{"compound": "TiTa2Nb3N6", "space_group": "P3m1", "method": "DFT-PBEsol", "electron-phonon resistivity at 300 K [μΩ·cm]": 38.0}
{"compound": "SrZnInGe2", "space_group": "Imm2", "method": "DFT-PBEsol", "electron-phonon resistivity at 300 K [μΩ·cm]": 20.9}
{"compound": "Y2HfNbSi2", "space_group": "P-4m2", "method": "DFT-PBEsol", "electron-phonon resistivity at 300 K [μΩ·cm]": 59.3}
{"compound": "Ru2RhPt", "space_group": "P2/m", "method": "DFT-PBEsol", "electron-phonon resistivity at 300 K [μΩ·cm]": 9.5}
{"compound": "LuPd2Ge2", "space_group": "I4/mmm", "method": "DFT-PBEsol", "electron-phonon resistivity at 300 K [μΩ·cm]": 25.7}
{"compound": "RuAl3", "space_group": "Cmcm", "method": "DFT-PBEsol", "electron-phonon resistivity at 300 K [μΩ·cm]": 28.9}
{"compound": "TaW2VP4", "space_group": "C2", "method": "DFT-r2SCAN", "electron-phonon resistivity at 300 K [μΩ·cm]": 18.8}
{"compound": "NbW2VC4", "space_group": "Cmm2", "method": "DFT-r2SCAN", "electron-phonon resistivity at 300 K [μΩ·cm]": 46.0}
{"compound": "Mg3CuAg2", "space_group": "P4/mmm", "system": "same cell size and shape as Mg3AuAg2", "method": "DFT-PBEsol", "electron-phonon resistivity at 300 K [μΩ·cm]": 4.9}
{"compound": "WNi2Al", "space_group": "P6_3/mmc", "method": "DFT-r2SCAN", "electron-phonon resistivity at 300 K [μΩ·cm]": 100.0}
{"compound": "Au3In", "space_group": "Pm-3m", "method": "DFT-PBEsol", "electron-phonon resistivity at 300 K [μΩ·cm]": 12.6}
{"compound": "Mg3ZnGa2Al3", "space_group": "P-62m", "method": "DFT-r2SCAN", "electron-phonon resistivity at 300 K [μΩ·cm]": 12.7}
{"compound": "MoRu2", "space_group": "P6_3/mmc", "method": "DFT-PBEsol", "electron-phonon resistivity at 300 K [μΩ·cm]": 15.3}
{"compound": "TaW3Mo4", "space_group": "Pmm2", "method": "DFT-r2SCAN", "electron-phonon resistivity at 300 K [μΩ·cm]": 18.8}
{"compound": "TiAg", "space_group": "P-3m1", "system": "4:4 superlattice", "method": "DFT-r2SCAN", "electron-phonon resistivity at 300 K [μΩ·cm]": 43.2}
{"compound": "ZnCo3Al2", "space_group": "P4/mmm", "method": "DFT-PBEsol", "electron-phonon resistivity at 300 K [μΩ·cm]": 5.2}
{"compound": "ZrPd2P2", "space_group": "P-3m1", "method": "DFT-PBEsol", "electron-phonon resistivity at 300 K [μΩ·cm]": 21.2}
{"compound": "WVSi2", "space_group": "P4mm", "method": "DFT-r2SCAN", "electron-phonon resistivity at 300 K [μΩ·cm]": 20.6}
{"compound": "Zr6AlO", "space_group": "R-3", "method": "DFT-PBEsol", "electron-phonon resistivity at 300 K [μΩ·cm]": 113.3}
{"compound": "TiZn2Sb", "space_group": "I-4m2", "system": "same cell size and shape as ZrZn2Sb", "method": "DFT-PBEsol", "electron-phonon resistivity at 300 K [μΩ·cm]": 34.9}
{"compound": "WTiPd4", "space_group": "P4/mmm", "method": "DFT-r2SCAN", "electron-phonon resistivity at 300 K [μΩ·cm]": 22.7}
{"compound": "SrMgGaGe2", "space_group": "I-4m2", "method": "DFT-PBEsol", "electron-phonon resistivity at 300 K [μΩ·cm]": 30.7}
{"compound": "AgNi2Si", "space_group": "I4/mcm", "method": "DFT-PBEsol", "electron-phonon resistivity at 300 K [μΩ·cm]": 16.0}
{"compound": "Pd3AgCu2", "space_group": "P4/mmm", "method": "DFT-PBEsol", "electron-phonon resistivity at 300 K [μΩ·cm]": 4.7}
{"compound": "Pt5Zn", "space_group": "P4/mmm", "method": "DFT-PBEsol", "electron-phonon resistivity at 300 K [μΩ·cm]": 15.6}
{"compound": "La2PtSe", "space_group": "R-3m", "method": "DFT-PBEsol", "electron-phonon resistivity at 300 K [μΩ·cm]": 45.4}
{"compound": "Ti3NbSi2", "space_group": "Cmmm", "method": "DFT-r2SCAN", "electron-phonon resistivity at 300 K [μΩ·cm]": 47.8}
{"compound": "Nb2WTaC4", "space_group": "Cm", "method": "DFT-r2SCAN", "electron-phonon resistivity at 300 K [μΩ·cm]": 89.5}
{"compound": "Ba4CuZn", "space_group": "P4/mmm", "method": "DFT-r2SCAN", "electron-phonon resistivity at 300 K [μΩ·cm]": 72.7}
{"compound": "PtAg5", "space_group": "P-6m2", "method": "DFT-r2SCAN", "electron-phonon resistivity at 300 K [μΩ·cm]": 2.7}
{"compound": "MgLu2Ag", "space_group": "Fm-3m", "method": "DFT-r2SCAN", "remark": "doubtful: two programs disagree under PBEsol", "electron-phonon resistivity at 300 K [μΩ·cm]": 24.5}
{"compound": "MgTi2Zr", "space_group": "P4mm", "method": "DFT-PBEsol", "electron-phonon resistivity at 300 K [μΩ·cm]": 58.7}